DFT results

[DFT (PBE)] Ga₂AlP₃ (I-4m2), with the lattice vectors of Ga₂AlAs₃: GH = 42.76 GPa, VRH Young's modulus = 95.67 GPa, elastic stiffness c11 = 103.5 GPa, elastic stiffness c12 = 2.63 GPa, elastic stiffness c13 = 19.41 GPa
[PET-OMAD-S (machine-learned potential)] LiCuIn2Se4 (I-4): heat of formation = -0.62 eV/atom
[DFT (PBE)] Cs₂CuF₆ (Fm-3m), -1% uniaxial deformation along [111]: total magnetic moment per atom = 0.11 Bohr magnetons per atom
[GW (G0W0@PBE)] zincblende aluminum phosphide, +1.6% (001) biaxial strain: computed minimum vertical band gap = 3.748 eV; vs lab value: unstrained AlP (F-43m): smallest direct gap 3.6 eV (298 K)
[r2SCANh] CdHgS₂ (P-4m2): computed minimum vertical band gap = 1.233 eV
[PET-OMat-S (machine-learned potential)] ZrGeSi₂O₈ (C2/m), at a pressure of 8 GPa: mean atomic volume = 9.4 Å³/atom
[DFT (PBEsol)] Ba₃HfZr₂O₉ (Cmmm): mean atomic volume = 14.6 Å³/atom
[SevenNet-0 (machine-learned potential)] TaSSe, 2D form, biaxially strained in plane by +2%: elastic strain energy = 7.974 meV atom⁻¹, mean normal membrane stress (tension positive) = 1.869 N/m